r²SCAN+rVV10 predicts that triisobutylaluminium adsorbed on a full inhibitor layer of (dimethylamino)trimethylsilane (bound by SiMe3(NMe2) + H* → SiC3H9* + C2H7N; 0.7 per nm²) on SiOCH model surface of methylated a-SiO₂ (2.8 Si-CH₃/nm², 1.4 OH/nm²) (1.45 nm² of surface per supercell) (remark: one patch of a glass that a learned potential made; the slab may have a lower form) has a shortest distance from the molecule's H to the surface's H of 2.16 Å, a height of the precursor's Al above the undisturbed layer's top heavy atom of -0.7 Å and a net Bader charge of the adsorbed molecule of 0.02 e.
r²SCAN+rVV10 predicts that the reaction Ru(EtCp)2 → C14H17Ru* + H* (by C-H scission; Ru(EtCp)2 = bis(ethylcyclopentadienyl)ruthenium) at a full inhibitor layer of butanethiol (bound by BuSH → C4H9S* + ½ H2; 6.5 per nm²), less one molecule per cell, on clean NiAl(110) surface (0.92 nm² of surface per supercell) (remark: the reference layer relaxed to a lower form) has a reacting C-H distance at the transition state of 1.86 Å, a reacting H-Al distance at the transition state of 1.92 Å and a reacting C-Al distance at the transition state of 2.64 Å.
transition-state theory on ωB97M-V//r²SCAN+rVV10 gives the reaction O-H* + HfCpCl3 → O-HfCl3* + CpH (HfCpCl3 = trichloro(cyclopentadienyl)hafnium) at a full inhibitor layer of acetylacetone (enol) (bound by Hacac + OH* → C5H7O2* + H2O; 3.3 per nm²) on a-HfO₂ slab with 6.7 surface OH per nm² (10 Pa gas pressure, 1.19 nm² cell) (remark: not checked against measurements; a surface atom is drawn up, over an unknown barrier; an unconfirmed saddle; one patch of a glass that a learned potential made; with estimated vibrations) a log10 of the net rate per site in s⁻¹, ignoring competing reactions (150 °C) of -21.8, a log10 of the net rate per site in s⁻¹, ignoring competing reactions (250 °C) of -18.0 and a log10 of the net rate per site in s⁻¹, ignoring competing reactions (350 °C) of -15.4.
r²SCAN+rVV10 predicts that the reaction MoCl5 → MoCl4* + Cl* at a full inhibitor layer of phenylphosphonic acid (bound by PhPO3H2 → PC6H6O3* + ½ H2; 2.0 per nm²) on bare Mo(110) (1.54 nm² cell) (remark: not checked against measurements; from a constrained structure, not a true saddle; the inhibitors move aside, over an unknown barrier) has a transition-state energy (relative to the separated reactants) of -1.57 eV.
transition-state theory on r²SCAN+rVV10 gives the reaction MoCl5 → MoCl4* + Cl* at a full inhibitor layer of ethanol (bound by EtOH → C2H5O* + H*; 5.1 per nm²) on clean TiSi₂(001) with the C54 structure (10 Pa gas pressure, 1.57 nm² cell) (remark: not checked against measurements; from a constrained structure, not a true saddle; the adsorbed precursor is ionized, so this holds only at about one per cell; the inhibitors move aside, over an unknown barrier; the product can fall back, so it assumes a further step that takes 1 s; the slab has a lower form; the top may be a constrained point on the way into the layer; with estimated vibrations) a log10 of the net rate per site in s⁻¹, ignoring competing reactions (250 °C) of 4.1, a log10 of the net rate per site in s⁻¹, ignoring competing reactions (400 °C) of 2.3 and a log10 of the net rate per site in s⁻¹, ignoring competing reactions (550 °C) of -0.5.
transition-state theory on r²SCAN+rVV10 gives the reaction SiH3(NSi2H6) → SiH3* + NSi2H6* at a full inhibitor layer of aniline (bound by aniline → C6H6N* + ½ H2; 2.7 per nm²) on clean (110) facet of W (10 Pa gas pressure, 1.48 nm² cell) (remark: not checked against measurements; an unconfirmed saddle; other bonds change too; the product can fall back, so it assumes a further step that takes 1 s; the true top may be higher; with estimated vibrations) a log10 of the net rate per site in s⁻¹, ignoring competing reactions (150 °C) of 4.2, a log10 of the net rate per site in s⁻¹, ignoring competing reactions (250 °C) of 0.4 and a log10 of the net rate per site in s⁻¹, ignoring competing reactions (350 °C) of -2.4.
transition-state theory on optB88-vdW//r²SCAN+rVV10 predicts that the reaction HfCl4 → HfCl3* + Cl* at a full inhibitor layer of ethanol (bound by EtOH → C2H5O* + ½ H2; 7.8 per nm²) on clean distorted cubic-phase TaN(100) (10 Pa gas pressure, 1.54 nm² cell) (remark: not checked against measurements; from a constrained structure, not a true saddle; its electronic state is in doubt; the ideal slab's distortion is peculiar to this cell; with estimated vibrations) has a Arrhenius activation energy of the reaction from the adsorbed state (250 °C) of 3.70 eV, a log10 of the rate constant of the reaction from the adsorbed state in s⁻¹ (250 °C) of -24.0 and a log10 of the reaction probability per collision (250 °C) of -37.0.
transition-state theory on optB88-vdW//r²SCAN+rVV10 predicts that the reaction [C5H7O2]* + TiCl4 → Cl* + [C5H7O2]TiCl3* at a full inhibitor layer of acetylacetone (enol) (bound by Hacac + OH* → C5H7O2* + H2O; 2.0 per nm²), less one molecule per cell, on a-TiO₂ slab with 4.1 surface OH per nm² (10 Pa gas pressure, 1.46 nm² cell) (remark: not checked against measurements; from a constrained structure, not a true saddle; one patch of a glass that a learned potential made; with estimated vibrations) has a log10 of the rate constant of the reaction from the adsorbed state in s⁻¹ (250 °C) of 6.6.
transition-state theory on r²SCAN+rVV10 gives the reaction MoOCl3* + H2 → MoHCl3(OH)* on disordered RuO2 layer on Ru(0001), with 3.8 OH per nm² (a model of ruthenium's native oxide), carrying the product of O-H* + MoOCl4 → O-MoOCl3* + HCl (10 Pa gas pressure, 1.57 nm² cell) (remark: not checked against measurements; one patch of a glass that a learned potential made; the product can fall back, so it assumes a further step that takes 1 s; with estimated vibrations) a log10 of the net rate per site in s⁻¹, ignoring competing reactions (150 °C) of -15.5, a log10 of the net rate per site in s⁻¹, ignoring competing reactions (250 °C) of -14.8, a log10 of the net rate per site in s⁻¹, ignoring competing reactions (350 °C) of -14.4 and a log10 of the net rate per site in s⁻¹, ignoring competing reactions (450 °C) of -14.0.
HSE06-D3(BJ)//r²SCAN+rVV10 predicts that the reaction Si-H* + MoF6 → Si-MoF5* + HF on 2×1 reconstruction of the Si₀.₅Ge₀.₅ (100) surface terminated with one hydrogen per dimerized atom (1.22 nm² of surface per supercell) (remark: r2SCAN+rVV10 missed its lab check on barriers; a higher saddle may lie on the way; a structure isn't fully relaxed; an electron probably moves on adsorption; its electronic state is in doubt; one random arrangement of the alloy) has an activation barrier (from the adsorbed state) of 0.70 eV.
RPBE//r²SCAN+rVV10 gives the reaction TiBr4 → TiBr3* + Br* on clean TiN(100) surface (1.16 nm² of surface per supercell) (remark: not checked against measurements) a reaction energy (from the separated reactants to the adsorbed products) of -1.20 eV.
optB88-vdW//r²SCAN+rVV10 predicts that the reaction Mo(PhEt)2 → Mo(PhEt)* + PhEt (Mo(PhEt)2 = bis(ethylbenzene)molybdenum) on 2×1-reconstructed Si(100) with both atoms of each dimer terminated by one Cl apiece (1.18 nm² of surface per supercell) (remark: r2SCAN+rVV10 missed its lab check on barriers; a lower path may exist; an electron probably moves on adsorption; from a constrained structure, not a true saddle; its electronic state is in doubt) has an activation barrier (from the adsorbed state) of 2.07 eV.
transition-state theory on r²SCAN+rVV10 gives the reaction Mo(PhEt)2 → Mo(PhEt)* + PhEt* (Mo(PhEt)2 = bis(ethylbenzene)molybdenum) on clean (111) facet of Cu (10 Pa gas pressure, 1.48 nm² cell) (remark: this method missed its lab check on sticking probabilities; a by-product's leaving isn't counted; a structure isn't fully relaxed; crowded by its periodic images; the adsorbed molecule is an ion; the path was followed in a higher electronic state; the product can fall back, so it assumes a further step that takes 1 s; the saddle covers only part of the step) a log10 of the net rate per site in s⁻¹, ignoring competing reactions (150 °C) of -3.6, a log10 of the net rate per site in s⁻¹, ignoring competing reactions (250 °C) of -0.5, a log10 of the net rate per site in s⁻¹, ignoring competing reactions (350 °C) of -0.2 and a log10 of the net rate per site in s⁻¹, ignoring competing reactions (450 °C) of -1.7.
transition-state theory on HSE06-D3(BJ)//r²SCAN+rVV10 gives the reaction Hf(NMe2)4 → Hf(NMe2)3* + NMe2* (Hf(NMe2)4 = tetrakis(dimethylamido)hafnium) at a full inhibitor layer of aniline (bound by aniline + OH* → C6H6N* + H2O; 4.9 per nm²), less one molecule per cell, on hydroxylated wurtzite ZnO(0001), with 5.6 bridging OH per nm² (1.44 nm² cell, gas at 10 Pa) (remark: not checked against measurements; from a constrained structure, not a true saddle; the polar slab has an unscreened field; with estimated vibrations) a log10 of the rate constant of the reaction from the adsorbed state in s⁻¹ (250 °C) of -32.2.
transition-state theory on r²SCAN+rVV10 predicts that the reaction HfCl4 → HfCl3* + Cl* at a full inhibitor layer of bis(dimethylamino)dimethylsilane (bound by SiMe2(NMe2)2 + H* → SiC4H12N* + C2H7N; 1.4 per nm²), less one molecule per cell, on Cu2O(100) with 5.6 bridging OH per nm² (a model of copper's native oxide) (1.43 nm² cell, gas at 10 Pa) (remark: not checked against measurements; from a constrained structure, not a true saddle; in the adsorbed product the ligand only bridges to the surface; no saddle was found; the product can fall back, so it assumes a further step that takes 1 s; with estimated vibrations) has a log10 of the net rate per site in s⁻¹, ignoring competing reactions (150 °C) of 0.1, a log10 of the net rate per site in s⁻¹, ignoring competing reactions (250 °C) of 0.2 and a log10 of the net rate per site in s⁻¹, ignoring competing reactions (350 °C) of 0.3.
rev-vdW-DF2//r²SCAN+rVV10 predicts that the reaction O-H* + Hf(NMe2)4 → O-Hf(NMe2)3* + HNMe2 (Hf(NMe2)4 = tetrakis(dimethylamido)hafnium) at a full inhibitor layer of (dimethylamino)trimethylsilane (bound by SiMe3(NMe2) + H* → SiC3H9* + C2H7N; 2.8 per nm²) on (0001) surface of wurtzite CoO bearing 5.7 bridging OH groups per square nanometre, representing cobalt native oxide (1.40 nm² of surface per supercell) (remark: not checked against measurements; a product has no bond to the surface, and might desorb; a surface atom is drawn up, over an unknown barrier; this method nearly closes the oxide's gap) has a reaction energy (from the separated reactants to the adsorbed products) of 0.45 eV and a reaction energy (from the separated reactants to the separated products) of 1.16 eV.
transition-state theory on optB88-vdW//r²SCAN+rVV10 predicts that tricarbonyl(trimethylenemethane)ruthenium adsorbed on a full inhibitor layer of (dimethylamino)trimethylsilane (bound by SiMe3(NMe2) → SiC5H14N* + ½ H2; 2.0 per nm²) on clean (111) facet of Rh (0.99 nm² of surface per supercell) (remark: not checked against measurements; its electronic state is in doubt; r2SCAN+rVV10's magnetism here may be an artefact; with estimated vibrations) has a Arrhenius activation energy of molecular desorption (250 °C) of 0.81 eV, a log10 of the rate constant of molecular desorption in s⁻¹ (150 °C) of 7.9, a log10 of the rate constant of molecular desorption in s⁻¹ (250 °C) of 9.8 and a log10 of the rate constant of molecular desorption in s⁻¹ (350 °C) of 11.0.
r²SCAN+rVV10 gives the reaction Ru(EtCp)2 → Ru(EtCp)* + EtCp* (Ru(EtCp)2 = bis(ethylcyclopentadienyl)ruthenium) on Co(0001) with 1 ML of H in fcc hollow sites (0.84 nm² of surface per supercell) (remark: an unconfirmed saddle) a lower bound on the transition state's imaginary frequency of 24 cm-1.
rev-vdW-DF2//r²SCAN+rVV10 gives the reaction HfCl4 → HfCl3* + Cl* at a full inhibitor layer of butyltrihydroxysilane (bound by Si(nBu)(OH)3 → SiC4H11O3* + ½ H2; 5.1 per nm²) on clean (0001) facet of Ru (1.57 nm² of surface per supercell) (remark: not checked against measurements; the inhibitors move aside, over an unknown barrier) a reaction energy (from the separated reactants to the adsorbed products) of -0.18 eV.
transition-state theory on optB88-vdW//r²SCAN+rVV10 predicts that the reaction N-H* + Ru(tmm)(CO)3 → N-Ru(CO)3(tmm·H)* (Ru(tmm)(CO)3 = tricarbonyl(trimethylenemethane)ruthenium) on (0001) face of beta-Si₃N₄ carrying 6.0 silicon-hydrogen bonds and 6.0 NH groups per square nanometre (10 Pa gas pressure, 1.50 nm² cell) (remark: r2SCAN+rVV10 missed its lab check on sticking probabilities; with estimated vibrations) has a log10 of the net rate per site in s⁻¹, ignoring competing reactions (150 °C) of -28.5, a log10 of the net rate per site in s⁻¹, ignoring competing reactions (250 °C) of -23.4, a log10 of the net rate per site in s⁻¹, ignoring competing reactions (350 °C) of -19.9 and a log10 of the net rate per site in s⁻¹, ignoring competing reactions (450 °C) of -17.3.
ωB97M-V//r²SCAN+rVV10 predicts that the reaction O-H* + Hf(MeCp)2Me(OMe) → O-Hf(MeCp)2Me* + MeOH (Hf(MeCp)2Me(OMe) = methoxo(methyl)bis(methylcyclopentadienyl)hafnium) on a-InGaZnO₄ slab with 6.9 surface OH per nm² (1.16 nm² of surface per supercell) (remark: r2SCAN+rVV10 missed its lab check on barriers; one patch of a glass that a learned potential made; the slab has a lower form) has an activation barrier (from the adsorbed state) of 0.66 eV and a transition-state energy (relative to the separated reactants) of -1.03 eV.
r²SCAN+rVV10 predicts that H2 adsorbed on O-MoO₂Br*-bearing amorphous WO₃ surface (4.1 OH per nm², representing native WOx) formed by O-H* + MoO₂Br₂ → O-MoO₂Br* + HBr (1.46 nm² of surface per supercell) (remark: one patch of a glass that a learned potential made) has a shortest distance from the molecule's H to the surface's O of 2.72 Å and a net Bader charge of the adsorbed molecule of 0.01 e.
transition-state theory on rev-vdW-DF2//r²SCAN+rVV10 gives tetrakis(tert-butoxo)hafnium adsorbed on 4H-SiC(0001) with 1 ML of OH (one atop each surface Si) (1.80 nm² of surface per supercell) (remark: not checked against measurements; on the hexagonally stacked one of this polytype's two terraces) a log10 of the rate constant of molecular desorption in s⁻¹ (150 °C) of 12.1.